{"formula": "Mn1 Pd2(013) surface", "sg": "Pnma", "xc": "PET-MAD, on structures that it relaxed and DFT didn't", "remark": "on (013), nearest to Mn", "barrier to splitting adsorbed CO2 by a learned potential, which relaxed the structures [eV]": 0.56, "transition-state energy for splitting CO2 by a learned potential, which relaxed the structures [eV]": -1.28, "energy of CO2's fragments side by side by a learned potential, which relaxed the structures [eV]": -2.53}